First-principles data

r2SCAN+rVV10//rev-vdW-DF2 predicts that the Mo(PF₃)* → Mo* + PF₃* step on silicon-terminated tetragonal MoSi₂(112) (remark: this method puts whole depositions too far uphill) has a ΔE of reaction with adsorbates at infinite separation of 1.28 eV. rev-vdW-DF2 gives NaCl-type ScP a maximum phonon frequency without LO-TO splitting of 335 cm^-1, a zero-point energy of 0.046 eV atom⁻¹ and a vibrational entropy S_vib(298 K), per mol f.u. of 47.0 J/(mol K). r2SCAN+rVV10//rev-vdW-DF2 predicts that the reaction P2* → 2 P* on Si-terminated C54-TiSi2(111) (remark: not checked against measurements) has a ΔE of reaction with adsorbates at infinite separation of -0.24 eV. a collision-limit estimate on CCSD(T)//PBE0-D3(BJ) predicts that the gas-phase reaction [BaH2]2 → 2 BaH2 (remark: not checked against measurements) has a log10(k∞,max/s⁻¹) at 200 °C of -6.6, a log10(k∞,max/s⁻¹) at 300 °C of -2.2 and a log10(k∞,max/s⁻¹) at 400 °C of 0.9. r2SCAN+rVV10 gives bis(ethylcyclopentadienyl)ruthenium adsorbed on a full inhibitor layer of ethanol (bound by EtOH → C2H5O* + ½ H2; 5.9 per nm²) on clean molybdenum (110) surface (1.54 nm² supercell) a shortest distance from the molecule's Ru to an inhibitor's H of 3.23 Å, a vertical position of the precursor's Ru atom relative to the topmost non-hydrogen atom of the unperturbed layer, positive above of 3.3 Å and an adsorbate net charge from Bader analysis of 0.01 e. LAK on r2SCAN geometries gives a Zn atom (bonded to 3 O and 1 H; to 3 O without the defect; 1.69 Å from the defect) at an O vacancy holding one H (charge -1; as H on metal; the missing O was bonded to 2 Ga and 1 Zn; nearest metals Zn at 1.7 Å, Ga at 1.7 Å, Ga at 2.9 Å, Ga at 3.5 Å and In at 3.8 Å) in amorphous InGaZnO4 of low density (4.75 g/cm³) (remark: such values missed their lab check; a learned potential made the glass; metals trap two of the electrons, and in HSE06 such forms are almost never as stable as charge +1) a nuclear quadrupole coupling constant C_Q of ⁶⁷Zn of -22.6 MHz. rev-vdW-DF2 gives Ru(C2H5)Cp adsorbed on Ru(10-11) a net adsorbate charge (Bader partitioning of the electron density) of -0.51 e, a ΔΦ (after minus before adsorption) at one adsorbate per 0.93 nm² of -1.19 eV and a highest harmonic vibrational frequency of the adsorbate of 3084 cm^-1. transition-state theory on optB88-vdW//r2SCAN+rVV10 gives the reaction O-[C3H9Si]* + Ru(EtCp)(dmpd) → O-Ru(EtCp)* + [C3H9Si]dmpd (Ru(EtCp)(dmpd) = (2,4-dimethylpentadienyl)(ethylcyclopentadienyl)ruthenium) at a full inhibitor layer of (dimethylamino)trimethylsilane (bound by SiMe3(NMe2) + H* → SiC3H9* + C2H7N; 0.7 per nm²) on methylated a-SiO₂ (SiOCH model) with 2.8 Si-CH₃ and 1.4 OH per nm² (1.45 nm² periodic slab, gas held at 10 Pa) (remark: not checked against measurements; one patch of a glass that a learned potential made; the slab may have a lower form; with estimated vibrations) a log10 of the site-normalised net rate (s⁻¹) at 150 °C, parallel reactions not considered of -28.5, a log10 of the site-normalised net rate (s⁻¹) at 250 °C, parallel reactions not considered of -23.4 and a log10 of the site-normalised net rate (s⁻¹) at 350 °C, parallel reactions not considered of -19.8. r2SCAN+rVV10 predicts that monoclinic P21/c ZrO₂ co-doped with La (6.25%) and Nb (6.25%) on the cation sublattice (εxx = εyy = 0% referred to the polar phase's (001) plane, this phase's own lowest-energy orientation, one SQS realization, Zr₂₈La₂Nb₂O₆₄) has a ρ of 5.942 g cm⁻³ and an effective polar-mode frequency of 331 cm^-1. ωB97M-V/SMD//B3LYP-D4 with 12 explicit outer waters predicts that the aqueous equilibrium [Au(H2O)2]⁺ + C2H2N3⁻ ⇌ [Au(C2H3N3)(OH)] + H2O (ligand, in any protonation state: 1,2,4-triazole) (remark: this method missed its lab check; the method's mean absolute error on like measurements is 1.8 log units) has a log₁₀ K_bind (25 °C) of 12.6 and a standard molar Gibbs energy of reaction at 25 °C of -72.1 kJ mol⁻¹. RPBE ΔSCF on r2SCAN+rVV10 geometries gives an N atom (bonded to 2 C and Al; one of 4 alike) of gaseous tris(dimethylamido)aluminium dimer ([Al(NMe2)3]2) (one molecule in free space) (remark: its lab check passed, but lacked some of these elements) a N 1s binding energy (referenced to the vacuum level, calibrated to one measured line) of 402.91 eV and a ΔBE(N 1s) vs. gas-phase NH₃ (reference N bonded to 3 H) of -2.61 eV. harmonic transition-state theory on r2SCAN+rVV10//rev-vdW-DF2 gives the reaction Co(PF3)4* → Co(PF3)3* + PF3* on Si-terminated CoSi2(111) (remark: the same calculation in rev-vdW-DF2 missed its lab check on barriers; the saddle is mainly another motion than the bond's breaking) a base-10 logarithm of the per-site reverse rate constant in s⁻¹ at 300 °C and unit coverages of -8.4.